transition-state theory on optB88-vdW//r²SCAN+rVV10 run on α-cristobalite SiO2(101) with 4.9 single silanols per nm², reaction O-[C3H9Si]* + MoCl5 → O-MoCl4* + [C3H9Si]Cl at a full inhibitor layer of (dimethylamino)trimethylsilane (bound by SiMe3(NMe2) + H* → SiC3H9* + C2H7N; 2.5 per nm²), less one molecule per cell,, 1.63 nm² cell, gas at 10 Pa (remark: not checked against measurements; an unconfirmed saddle; with estimated vibrations) finished: log10 of the rate constant of the reaction from the adsorbed state in s⁻¹ (400 °C) = -9.0
transition-state theory on optB88-vdW//r²SCAN+rVV10 run on bare TiN(100), reaction [C5H7O2]* + Mo(CO)6 → [C5H7O2]Mo(CO)5* + CO at a full inhibitor layer of acetylacetone (enol) (bound by Hacac → C5H7O2* + ½ H2; 3.4 per nm²), 1.78 nm² cell, gas at 10 Pa (remark: not checked against measurements; from a constrained structure, not a true saddle; its electronic state is in doubt; with estimated vibrations) finished: log10 of the rate constant of the reaction from the adsorbed state in s⁻¹ (250 °C) = -29.2
transition-state theory on rev-vdW-DF2//r²SCAN+rVV10 run on bare (100) face of copper, reaction Hf(NMe2)4 → Hf(NMe2)3* + NMe2* (Hf(NMe2)4 = tetrakis(dimethylamido)hafnium) at a full inhibitor layer of aniline (bound by aniline → C6H6N* + ½ H2; 3.9 per nm²), 1.01 nm² surface unit cell, gas-phase pressure of 10 Pa (remark: not checked against measurements; a higher saddle may lie on the way; a lower path may exist; an unconfirmed saddle; the inhibitors move aside, over an unknown barrier; with estimated vibrations) finished: log10 of the rate constant of the reaction from the adsorbed state in s⁻¹ (250 °C) = -19.3
transition-state theory on rev-vdW-DF2//r²SCAN+rVV10 run on aminated monoclinic HfO₂(001) surface with 3.8 NH₂ and 3.8 OH groups per nm² (all in bridging sites), reaction N-H* + Hf(NMe2)4 → N-Hf(NMe2)3* + HNMe2 (Hf(NMe2)4 = tetrakis(dimethylamido)hafnium), 1.06 nm² surface unit cell, gas-phase pressure of 10 Pa (remark: this method missed its lab check on sticking probabilities; crowded by its periodic images; the slab has a lower form; with estimated vibrations) finished: log10 of the rate constant of the reaction from the adsorbed state in s⁻¹ (250 °C) = 9.4
transition-state theory on rev-vdW-DF2//r²SCAN+rVV10 run on bare (110) face of tungsten, reaction MoCl5 → MoCl4* + Cl* at a full inhibitor layer of butanethiol (bound by BuSH → C4H9S* + ½ H2; 6.1 per nm²), 1.48 nm² surface unit cell, gas-phase pressure of 10 Pa (remark: not checked against measurements; each molecule is taken to wait as the bound ion; from a constrained structure, not a true saddle; the adsorbed precursor is ionized, so this holds only at about one per cell; the inhibitors move aside, over an unknown barrier; the top may be a constrained point on the way into the layer; with estimated vibrations) finished: log10 of the rate constant of the reaction from the adsorbed state in s⁻¹ (400 °C) = -17.1
transition-state theory on ωB97M-V//r²SCAN+rVV10 run on amorphous Si₃N₄ film surface with NH₂ and NH site densities of 4.3 and 4.3 nm⁻², respectively, reaction N-H* + Hf(NMe2)4 → N-Hf(NMe2)3* + HNMe2 (Hf(NMe2)4 = tetrakis(dimethylamido)hafnium) at a full inhibitor layer of 1,2-ethanedithiol (bound by ethanedithiol + NH2* → C2H5S2* + NH3; 3.4 per nm²), 1.16 nm² surface unit cell, gas-phase pressure of 10 Pa (remark: not checked against measurements; an unconfirmed saddle; its edge-sharing tetrahedra may be unusually reactive; one patch of a glass that a learned potential made; the reference layer relaxed to a lower form; the slab has a lower form; with estimated vibrations) finished: log10 of the rate constant of the reaction from the adsorbed state in s⁻¹ (250 °C) = -10.2
transition-state theory on rev-vdW-DF2//r²SCAN+rVV10 run on Si(100)-2×1 fully covered by H–Si–Si–NH₂ dimers with the same orientation along the row, reaction Si-H* + Hf(MeCp)2Me(OMe) → Si-Hf(MeCp)2(OMe)* + CH4 (Hf(MeCp)2Me(OMe) = methoxo(methyl)bis(methylcyclopentadienyl)hafnium), 1.18 nm² surface unit cell, gas-phase pressure of 10 Pa (remark: this method missed its lab check on sticking probabilities; crowded by its periodic images; with estimated vibrations) finished: log10 of the rate constant of the reaction from the adsorbed state in s⁻¹ (250 °C) = -2.1
transition-state theory on ωB97M-V//r²SCAN+rVV10 run on amorphous Al₂O₃ with 7.2 OH per 100 Å² of surface, reaction [C6H6N]* + InMe3 → Me* + [C6H6N]InMe2 (InMe3 = trimethylindium) at a full inhibitor layer of aniline (bound by aniline + OH* → C6H6N* + H2O; 4.5 per nm²), 1.11 nm² surface unit cell, gas-phase pressure of 10 Pa (remark: not checked against measurements; one patch of a glass that a learned potential made; the slab has a lower form; with estimated vibrations) finished: log10 of the rate constant of the reaction from the adsorbed state in s⁻¹ (250 °C) = -8.9
transition-state theory on optB88-vdW//r²SCAN+rVV10 run on bare (110) face of molybdenum, reaction Mo(CO)6 → Mo(CO)6* (between the inhibitors) at a full inhibitor layer of (dimethylamino)trimethylsilane (bound by SiMe3(NMe2) → SiC5H14N* + ½ H2; 2.0 per nm²), 1.54 nm² surface unit cell, gas-phase pressure of 10 Pa (remark: not checked against measurements; from a constrained structure, not a true saddle; its electronic state is in doubt; the inhibitors move aside, over an unknown barrier; the top may be a constrained point on the way into the layer; with estimated vibrations) finished: log10 of the rate constant of the reaction from the adsorbed state in s⁻¹ (250 °C) = 2.9
transition-state theory on rev-vdW-DF2//r²SCAN+rVV10 run on amorphous WO3 with 4.1 OH per nm² (a model of tungsten's native oxide), reaction O-H* + MoCl5 → O-MoCl4* + HCl at a full inhibitor layer of acetic acid (bound by AcOH + OH* → C2H3O2* + H2O; 3.4 per nm²), less one molecule per cell,, 1.46 nm² cell, gas at 10 Pa (remark: not checked against measurements; an unconfirmed saddle; may be too low, as electrons probably enter the slab's coarsely sampled conduction band; one patch of a glass that a learned potential made; with estimated vibrations) finished: log10 of the rate constant of the reaction from the adsorbed state in s⁻¹ (400 °C) = 2.5
transition-state theory on rev-vdW-DF2//r²SCAN+rVV10 run on model of the native oxide film on cobalt, wurtzite CoO(0001) with bridging OH at a surface density of 5.7 nm⁻², reaction Ru(tmm)(CO)3 → Ru(tmm)(CO)2* + CO (Ru(tmm)(CO)3 = tricarbonyl(trimethylenemethane)ruthenium) at a full inhibitor layer of (dimethylamino)trimethylsilane (bound by SiMe3(NMe2) + H* → SiC3H9* + C2H7N; 2.8 per nm²), less one molecule per cell,, 1.40 nm² surface unit cell, gas-phase pressure of 10 Pa (remark: not checked against measurements; this method nearly closes the oxide's gap; with estimated vibrations) finished: log10 of the rate constant of the reaction from the adsorbed state in s⁻¹ (250 °C) = -4.1
transition-state theory on rev-vdW-DF2//r²SCAN+rVV10 run on bare Ru(0001), reaction [C5H14NSi]* + Hf(OtBu)4 → OtBu* + [C5H14NSi]Hf(OtBu)3* (Hf(OtBu)4 = tetrakis(tert-butoxo)hafnium) at a full inhibitor layer of (dimethylamino)trimethylsilane (bound by SiMe3(NMe2) → SiC5H14N* + ½ H2; 1.9 per nm²), 1.57 nm² cell, gas at 10 Pa (remark: not checked against measurements; a structure isn't fully relaxed; from a constrained structure, not a true saddle; with estimated vibrations) finished: log10 of the rate constant of the reaction from the adsorbed state in s⁻¹ (250 °C) = -15.5
transition-state theory on optB88-vdW//r²SCAN+rVV10 run on amorphous MoO3 with 4.1 OH per nm² (a model of molybdenum's native oxide), carrying the product of Ru(dmbd)(CO)3 → Ru(dmbd)(CO)2* + CO, reaction Ru(dmbd)(CO)2* + H2 → RuH(CO)2(dmbd·H)*, 1.46 nm² surface unit cell, gas-phase pressure of 10 Pa (remark: not checked against measurements; from a constrained structure, not a true saddle; its electronic state is in doubt; one patch of a glass that a learned potential made; the precursor's own reaction is doubtful; with estimated vibrations) finished: log10 of the rate constant of the reaction from the adsorbed state in s⁻¹ (250 °C) = 6.5